Q: What does r²SCAN+rVV10 give for La₃S₃Sn (C2, no. 5)?
A: The theoretical density is 5.77 g/cm³, the ΔE vs. competing phases is 78 meV atom⁻¹ and the energy of cohesion is 5.68 eV atom⁻¹.

Q: What does r²SCAN give for double perovskite Sr2CoFeO6 (Fm-3m)?
A: The theoretical density is 5.78 g/cm³, the ΔE vs. competing phases is 40 meV atom⁻¹, the energy of cohesion is 5.12 eV atom⁻¹ and the density of states at the Fermi level is 0.32 per eV per atom.

Task: estimate the PBE result for HfO2 (I4/mmm).
Answer: theoretical density 11.88 g/cm³, ΔE vs. competing phases 979 meV atom⁻¹, energy of cohesion 6.71 eV atom⁻¹ and density of states at the Fermi level 0.27 per eV per atom
In the lab, HfO2 (monoclinic, P21/c) shows a cohesive energy of 7.6959 eV per atom (0 K). In the lab, HfO2 (phase not stated) shows a density of 10.108 g/cm³ (X-ray diffraction).

Task: estimate the PBE result for RbTeF7 (R3m).
Answer: theoretical density 2.23 g/cm³, ΔE vs. competing phases 16 meV atom⁻¹ and energy of cohesion 3.38 eV atom⁻¹

Task: estimate the r²SCAN result for Ca₂N₄TiZn₂ (C2/m, no. 12).
Answer: theoretical density 4.78 g/cm³, ΔE vs. competing phases 235 meV atom⁻¹ and energy of cohesion 4.24 eV atom⁻¹

Q: What does r²SCAN+U give for CsMn2O4 (I-4)?
A: The theoretical density is 3.53 g/cm³ and the ΔE vs. competing phases is 244 meV atom⁻¹.

Task: estimate the r²SCAN result for dicalcium stannate (Pbam, no. 55).
Answer: theoretical density 4.79 g/cm³, ΔE vs. competing phases -26 meV atom⁻¹ and energy of cohesion 5.42 eV atom⁻¹

Q: What does r²SCAN give for CsNaAs2O6 (P1)?
A: The theoretical density is 3.55 g/cm³, the ΔE vs. competing phases is 35 meV atom⁻¹ and the energy of cohesion is 4.07 eV atom⁻¹.

Q: What does r²SCAN give for Ca3C3S (Cm)?
A: The theoretical density is 2.56 g/cm³, the ΔE vs. competing phases is 79 meV atom⁻¹ and the energy of cohesion is 5.40 eV atom⁻¹.

Task: estimate the PBE result for Sc₃Sn (Pm-3m, no. 221).
Answer: theoretical density 4.56 g/cm³, ΔE vs. competing phases 23 meV atom⁻¹, energy of cohesion 4.32 eV atom⁻¹ and density of states at the Fermi level 1.01 per eV per atom

Q: What does r²SCAN give for filled skutterudite Fe₄NdP₁₂?
A: The theoretical density is 5.20 g/cm³, the ΔE vs. competing phases is 15 meV atom⁻¹ and the density of states at the Fermi level is 0.37 per eV per atom.

Task: estimate the PBE result for nickelous chloride (I2₁2₁2₁, no. 24).
Answer: theoretical density 2.57 g/cm³, ΔE vs. competing phases 131 meV atom⁻¹ and energy of cohesion 3.08 eV atom⁻¹
Experimentally, NiCl2 (R-3m) has a cohesive energy of 3.37 eV per atom (heats of formation). Experimentally, NiCl2 (hexagonal, R-3m) has a density of 3.55 g/cm³ (298 K).

Q: What does PBE give for Ag₃Bi₂Cs₃ (R-3m, no. 166)?
A: The theoretical density is 5.83 g/cm³, the ΔE vs. competing phases is -12 meV atom⁻¹ and the energy of cohesion is 2.13 eV atom⁻¹.

Task: estimate the r²SCAN result for Ag₂NbO₆Os (C2, no. 5).
Answer: theoretical density 7.17 g/cm³, ΔE vs. competing phases 76 meV atom⁻¹ and energy of cohesion 5.14 eV atom⁻¹

Q: What does PBE give for Ca₂LiSi₃ (Fmmm, no. 69)?
A: The theoretical density is 2.23 g/cm³, the ΔE vs. competing phases is 25 meV atom⁻¹, the energy of cohesion is 3.62 eV atom⁻¹ and the density of states at the Fermi level is 0.23 per eV per atom.

Task: estimate the r²SCAN+U result for CoF₆Mn₂ (Pnnm, no. 58).
Answer: theoretical density 4.11 g/cm³ and ΔE vs. competing phases 2 meV atom⁻¹

Task: estimate the r²SCAN result for CdGdPd₂ (Fm-3m, no. 225).
Answer: theoretical density 10.31 g/cm³, ΔE vs. competing phases 22 meV atom⁻¹, energy of cohesion 4.02 eV atom⁻¹ and density of states at the Fermi level 0.49 per eV per atom

Q: What does r²SCAN+rVV10 give for F₁₂V₅ (P2, no. 3)?
A: The theoretical density is 3.98 g/cm³, the energy of cohesion is 5.24 eV atom⁻¹ and the density of states at the Fermi level is 0.154 per eV per atom.

Task: estimate the r²SCAN result for Cd₃K₅O₈Rb₅ (P1, no. 1).
Answer: theoretical density 4.15 g/cm³, ΔE vs. competing phases 65 meV atom⁻¹ and energy of cohesion 2.80 eV atom⁻¹

Task: estimate the r²SCAN result for Bi₂Mn₂Ra (I4/mmm, no. 139).
Answer: theoretical density 8.03 g/cm³, ΔE vs. competing phases -42 meV atom⁻¹ and energy of cohesion 3.01 eV atom⁻¹

Q: What does r²SCAN+D4 give for CuGe₃LiTe₄ (R3m, no. 160)?
A: The theoretical density is 5.88 g/cm³ and the ΔE vs. competing phases is 91 meV atom⁻¹.

Task: estimate the PBE result for B1 caesium bromide.
Answer: theoretical density 3.50 g/cm³, ΔE vs. competing phases -1147 meV atom⁻¹ and energy of cohesion 2.86 eV atom⁻¹
In experiments on CsBr (CsCl structure, Pm-3m), the density is 4.456 g/cm³. In experiments on CsBr (Pm-3m), the cohesive energy is 591 kJ/mol (heats of formation).

Q: What does r²SCAN+rVV10 give for Co₂FO₄P (I4₁/amd, no. 141)?
A: The theoretical density is 4.30 g/cm³ and the energy of cohesion is 5.22 eV atom⁻¹.

Q: What does r²SCAN give for Hf2V3Ga (P63/mmc) (no spin)?
A: The theoretical density is 9.81 g/cm³, the energy of cohesion is 5.14 eV atom⁻¹ and the density of states at the Fermi level is 1.31 per eV per atom.